Q: What does DFT (r2SCAN) give for V_O–H complex near the a-HfO2/a-InGaZn4O7 interface (5.4 Å into the amorphous HfO2 from interface 1) (remark: one site in one model; one charge is only metastable; the passivant doesn't stay bonded at the defect; the defect moves or rebonds away from this site; the same calculation in HSE06 missed its lab check)?
A: The (+3/+1) charge transition level above the a-InGaZn4O7 VBM is 2.77 eV.